Calculated properties

Within r2SCAN+rVV10, rhombohedral Ca4PdSe3 (R-3m, #166) is found to have a total magnetic moment per atom of 0.0 Bohr magnetons per atom. CaSc2Te4 (P2/m) was studied in r2SCAN+rVV10, where its total magnetic moment per atom equals 0.0 Bohr magnetons per atom.